Simulation summary

hydroxylated monoclinic ZrO2(-111), with 4.5 bridging OH per nm², F atom (bonded to B, and to Zr of the surface; accepting an H bond from O; one of 2 alike) of intact adsorbed BF3, coverage 0.75 per nm² by HSE06 ΔSCF on r²SCAN+rVV10 geometries (remark: not checked against measurements; a bond of the surface opens) → F 1s core-level shift (CLS) from the line of F bound to B in gas-phase BF$_{3}$ -3.73 eV